Compound; Space group; System; Method; Electronic density of states near the Fermi level (within about 0.4 eV) [states/eV per atom]; Electron spin polarization in an energy window around EF [%]; Maximum phonon frequency at Γ (simulation cell) [cm-1]; max. atomic spin moment ms [μB]
cobalt monogermanide; Pnma, No. 62; lattice fixed to that of CoSi; r²SCAN; 0.312; -10.63; 377.7; 0.507